Simulation summary

* RbAg$_{2}$HS$_{2}$ (I4mm): r2SCAN calculated density 4.75 g/cc
* NbMoH4 (P4/mmm): r2SCAN calculated density 7.18 g/cc, energy relative to competing phases 21 meV/atom, E$_{coh}$ 3.68 eV atom⁻¹, electronic DOS g(E$_{F}$) 0.28 per eV per atom
* cesium holmium cadmium telluride CsHoCdTe$_{3}$ (Cmcm): r2SCAN calculated density 5.77 g/cc, energy relative to competing phases -16 meV/atom; vs lab value: density 5.977 g/cm³ (orthorhombic, X-ray density)
* PbBrCl$_{3}$ (C2/m): r2SCAN calculated density 4.35 g/cc, energy relative to competing phases 22 meV/atom, E$_{coh}$ 2.46 eV atom⁻¹
* CsTaNF$_{3}$ (P-62m): r2SCAN+rVV10 calculated density 5.96 g/cc, energy relative to competing phases 241 meV/atom, E$_{coh}$ 5.41 eV atom⁻¹
* lutetium sulfide Lu$_{2}$S$_{3}$ (Pnma): r2SCAN+rVV10 calculated density 7.39 g/cc, energy relative to competing phases 27 meV/atom, E$_{coh}$ 5.99 eV atom⁻¹; vs lab value: Lu2S3 (corundum, R-3c): density 6.26 g/cm³
* Na3YBi2 (P-3m1): r2SCAN+rVV10 calculated density 5.80 g/cc, energy relative to competing phases 78 meV/atom, E$_{coh}$ 2.77 eV atom⁻¹
* intermetallic Na$_{2}$Pt (I4/mcm): r2SCAN calculated density 5.85 g/cc, energy relative to competing phases 18 meV/atom, E$_{coh}$ 2.81 eV atom⁻¹, electronic DOS g(E$_{F}$) 0.33 per eV per atom
* LaOS (Cmce): r2SCAN calculated density 5.29 g/cc, energy relative to competing phases -2 meV/atom, E$_{coh}$ 6.14 eV atom⁻¹
* TaCsTe3 (C2221, #20): r2SCAN+rVV10 calculated density 6.51 g/cc, energy relative to competing phases -23 meV/atom, E$_{coh}$ 4.08 eV atom⁻¹, electronic DOS g(E$_{F}$) 0.25 per eV per atom
* baddeleyite-type ScOF: r2SCAN calculated density 3.87 g/cc, energy relative to competing phases -28 meV/atom, E$_{coh}$ 6.66 eV atom⁻¹
* intermetallic BaHg$_{2}$Pb$_{2}$ (I4/mmm): PBEsol calculated density 10.33 g/cc, electronic DOS g(E$_{F}$) 0.35 per eV per atom
* sodium barium mercury arsenide Na$_{2}$BaHg$_{3}$As$_{3}$ (P-62m): r2SCAN calculated density 6.64 g/cc, energy relative to competing phases 103 meV/atom, E$_{coh}$ 2.02 eV atom⁻¹, electronic DOS g(E$_{F}$) 0.48 per eV per atom
* In$_{3}$AsTe$_{2}$Br$_{2}$ (P3m1): r2SCAN+rVV10 calculated density 5.03 g/cc, energy relative to competing phases 26 meV/atom, E$_{coh}$ 2.95 eV atom⁻¹
* intermetallic Sc$_{3}$Mg$_{5}$ (Im-3m): r2SCAN calculated density 2.30 g/cc, energy relative to competing phases 1 meV/atom, E$_{coh}$ 2.61 eV atom⁻¹, electronic DOS g(E$_{F}$) 0.66 per eV per atom
* tin selenide SnSe (Pmn2$_{1}$): r2SCAN calculated density 5.55 g/cc, energy relative to competing phases 39 meV/atom, E$_{coh}$ 3.31 eV atom⁻¹; vs lab value: SnSe (Pnma): density 6.18 g/cm³ (theoretical (fully dense) density), cohesive energy 619 kJ/mol, or 3.21 eV per atom (heats of formation)
* intermetallic Sc$_{2}$TcAl (Fm-3m): r2SCAN calculated density 4.96 g/cc, energy relative to competing phases 33 meV/atom, E$_{coh}$ 4.87 eV atom⁻¹, electronic DOS g(E$_{F}$) 0.49 per eV per atom
* Fe2InO4 (C2/m): r2SCAN calculated density 5.84 g/cc, energy relative to competing phases 43 meV/atom, E$_{coh}$ 4.94 eV atom⁻¹
* platinum zinc germanide PtZnGe (Pnma): r2SCAN calculated density 11.61 g/cc, E$_{coh}$ 4.02 eV atom⁻¹, electronic DOS g(E$_{F}$) 0.239 per eV per atom
* cesium silver antimonide Cs$_{2}$AgSb (Cmcm): r2SCAN+rVV10 calculated density 5.04 g/cc, energy relative to competing phases -19 meV/atom, E$_{coh}$ 2.38 eV atom⁻¹
* RaHgTeS (P6$_{3}$mc): vdW-DF-cx calculated density 6.76 g/cc, energy relative to competing phases 133 meV/atom
* lithium lutetium fluoride Li$_{3}$LuF$_{6}$ (C2/m): r2SCAN+rVV10 calculated density 4.77 g/cc, energy relative to competing phases 95 meV/atom, E$_{coh}$ 5.09 eV atom⁻¹
* PrTbO$_{2}$Te (P4/mmm): r2SCAN calculated density 7.40 g/cc, energy relative to competing phases 14 meV/atom
* Rb12Zr6AsF33 (P1): r2SCAN calculated density 3.93 g/cc, energy relative to competing phases 26 meV/atom, E$_{coh}$ 4.97 eV atom⁻¹
* Cs$_{3}$SbSe$_{4}$ (R3c): r2SCAN+rVV10 calculated density 4.37 g/cc, E$_{coh}$ 3.05 eV atom⁻¹
* promethium niobium oxide PmNbO$_{4}$ (C2/c): r2SCAN calculated density 6.35 g/cc, energy relative to competing phases -128 meV/atom
* scandium molybdenum carbide ScMo$_{3}$C$_{4}$ (Pm-3m): r2SCAN calculated density 7.46 g/cc, E$_{coh}$ 6.57 eV atom⁻¹, electronic DOS g(E$_{F}$) 0.403 per eV per atom
* CsMn2P2 (I4/mmm): r2SCAN calculated density 4.14 g/cc, energy relative to competing phases -27 meV/atom, E$_{coh}$ 3.46 eV atom⁻¹, electronic DOS g(E$_{F}$) 0.78 per eV per atom
* NbS$_{2}$Cl$_{2}$ (C2/m): r2SCAN+rVV10 calculated density 3.50 g/cc, energy relative to competing phases -52 meV/atom, E$_{coh}$ 4.39 eV atom⁻¹; vs lab value: density 3.45 g/cm³ (monoclinic, X-ray density)
* YGeS (P4/nmm): r2SCAN+rVV10 calculated density 5.17 g/cc, energy relative to competing phases 42 meV/atom, E$_{coh}$ 5.39 eV atom⁻¹, electronic DOS g(E$_{F}$) 0.30 per eV per atom
* tin ruthenium selenide SnRuSe (Pmn2$_{1}$): r2SCAN+rVV10 calculated density 8.49 g/cc, energy relative to competing phases -3 meV/atom, E$_{coh}$ 4.63 eV atom⁻¹
* MnRe4C2 (P-3m1, #164): r2SCAN calculated density 16.25 g/cc, energy relative to competing phases 144 meV/atom, E$_{coh}$ 6.88 eV atom⁻¹, electronic DOS g(E$_{F}$) 0.46 per eV per atom